Formula	System	Functional	Remark	Quadrupole coupling C_Q of ¹⁷O [MHz]	Field-gradient asymmetry η
amorphous InGaZnO$_4$ cooled from the melt at 270 K/ps	O atom (of a hydroxyl; neighbours Ga at 2.02 Å (which has 5 O), Zn at 2.07 Å (5 O), In at 2.23 Å (5 O); H at 0.974 Å; 0.97 Å from the defect) at interstitial H (charge +1; as a hydroxyl; nearest metals Zn at 2.6 Å, Ga at 2.7 Å, In at 2.7 Å, Zn at 2.7 Å and Zn at 2.8 Å)	HSE06 on r2SCAN geometries	such values missed their lab check; a learned potential made the glass	-6.08	0.42